Computed values

SrGeN2 (space group C2/c), at 600 K by r2SCAN => κph ∥ a 2.1 W/(m·K), κph ∥ b 2.1 W/(m·K), c-axis lattice thermal conductivity 1.2 W/(m·K)
Cd3Al2Si3O12 garnet by r2SCAN => average on-site force constant of Cd 155 N/m, average on-site force constant of Al 285 N/m, average on-site force constant of Si 679 N/m, average on-site force constant of O 294 N/m
rhombohedral nickel chromium titanium oxide (NiCr2TiO6) (space group No. 146) by r2SCAN+U => rms vibrational amplitude of nickel along a single axis at T = 0 K 0.038 Å, rms vibrational amplitude of chromium along a single axis at T = 0 K 0.035 Å, rms vibrational amplitude of titanium along a single axis at T = 0 K 0.037 Å, rms vibrational amplitude of oxygen along a single axis at T = 0 K 0.051 Å
Ba3Mn2V4O14F2 (space group C2/m), at 300 K by r2SCAN+U => median mean free path Λ of thermal energy carriers 15 nm, thermal-conductivity-weighted median phonon group velocity 2.3 km s⁻¹, median lifetime of heat-carrying phonons 6.1 ps
CoWO3F2 (space group Cmcm), at 300 K by r2SCAN+U => phononic part of the thermal conductivity 2.3 W/(m·K), isotopically pure lattice thermal conductivity 2.3 W/(m·K), κph with boundary scattering for 100 nm grains 2.1 W/(m·K), phonon thermal diffusivity 0.89 mm²/s, CV 2.56 MJ/(m³ K), heat-capacity-weighted mean anharmonic linewidth relative to frequency (%) 7.5
BaGe2P2 (space group P42mc) by r2SCAN + spin-orbit coupling (remark: The undoped crystal's own electrons and holes change the coefficient by 10 μV/K or more up to 10¹⁸ per cm³ at 900 K, and the second set's often at heavier doping and lower temperature too. Those values hang on the gap, and on giving electrons and holes the same relaxation time. r2SCAN usually makes a gap too narrow. HSE06 gives these bands a gap of 1.25 eV) => intrinsic electrical conductivity in the a direction divided by the relaxation time at 600 K 0.0011 ×10¹⁸ per Ω m s, intrinsic electrical conductivity in the a direction divided by the relaxation time at 900 K 0.035 ×10¹⁸ per Ω m s, intrinsic electrical conductivity in the c direction divided by the relaxation time at 600 K 0.00080 ×10¹⁸ per Ω m s, intrinsic electrical conductivity in the c direction divided by the relaxation time at 900 K 0.023 ×10¹⁸ per Ω m s
trigonal BaTiTeO6 (space group No. 149) by r2SCAN => enthalpy of formation -2.45 eV atom⁻¹
tetragonal zinc beryllium sulfide (Zn4BeS5) (space group No. 119) by r2SCAN => maximum longitudinal piezoelectric stress coefficient 0.08 C/m2, longitudinal piezoelectric d constant maximised over direction 0.8 pC/N, largest shear piezoelectric modulus d 1.6 pC/N, magnitude of the hydrostatic piezoelectric strain constant 0.0 pC/N, maximum longitudinal piezoelectric voltage coefficient g33* 10.2 mV m/N, largest electromechanical coupling k_t² 0.1 %